Y3Cu4Ge4 [Immm], element: Y by r2SCAN, harmonic → one-dimensional root-mean-square displacement of yttrium at 298 K from r2SCAN 0.073 angstrom